Calculated properties

an O vacancy with added 2 H near the interface of amorphous Al2O3 on amorphous SiO2, 0.5 Å into the amorphous SiO2 from interface 1; HSE06 (remark: one site in one model; includes a wider rearrangement of the stack; not checked against measurements); energy required to remove 2 H as free atoms, with E_F at the mid-gap of amorphous Al₂O₃: 5.09 eV
Hf₀.₅Zr₀.₅O₂ (polar orthorhombic Pca2₁) doped with Ho on 6.25% of the cation sublattice and charge-balanced by vacancies on 1.56% of O sites, zero stress, single Hf₁₅Zr₁₅Ho₂O₆₃ SQS, homogeneous polarization switching via the tetragonal phase; PBEsol (remark: the same calculation in r2SCAN+rVV10 missed its lab check; real films switch at far lower fields); forward-switching intrinsic E_c, from the steepest gradient of the energy–polarization path: 10.3 MV/cm; backward intrinsic coercive field (maximum-slope estimate from the switching path): 8.2 MV/cm
hydroxylated m-HfO₂(1̄11) (2.3 terminal OH and 2.3 μ-OH per nm²), band of the torsion of OH bonded to Hf (mixed with the Hf-O stretch of OH bonded to Hf; one mode per cell) at the reacting site before the step O-H* + AlMe3 → O-AlMe2* + CH4, simulation cell of 1.3 nm²; PBEsol (remark: not checked against measurements); infrared intensity per cell for polarization perpendicular to the surface: 39 km/mol
amorphous InGaZnO_x (In/Ga/Zn molar ratio 1/4/1), In atom (with a share of the trapped electrons; neighbours O at 2.23, 2.24, 2.28, 2.36 and 2.45 Å; nearest metal Zn at 2.61 Å; 3.31 Å from the defect) at interstitial H (charge -1; as a hydroxyl; nearest metals Ga at 2.3 Å, Ga at 2.5 Å, Ga at 2.5 Å, Ga at 2.9 Å and In at 3.3 Å); r²SCAN (remark: not checked against measurements; a learned potential made the glass; metals trap two of the electrons, and in HSE06 such forms are almost never as stable as charge +1; includes a lasting rearrangement of the glass; without the cell's charged background, about 0.2 eV higher per unit of positive charge; with the core hole its sign may differ); initial-state In 1s core-level binding energy shift relative to the In average in the defect-free film: -0.25 eV; initial-state In 1s core-level binding energy shift relative to the same atom in the defect-free structure: 0.20 eV